{"compound": "Mo(110)-(2×1) with 0.5 ML of O in threefold hollow sites", "system": "B atom (in BH3; bonded to 3 H, and to O and Mo of the surface) of reacted B2H6 (split into B2H5 (on Mo and O) and H (on Mo)), θ = 0.89 nm⁻²", "method": "PBEsol ΔSCF on r2SCAN+rVV10 geometries", "remark": "its lab check passed, but had no case like this; other products may be lower", "core-level B 1s binding energy (from the Fermi level, calibrated to one measured line) [eV]": 190.05}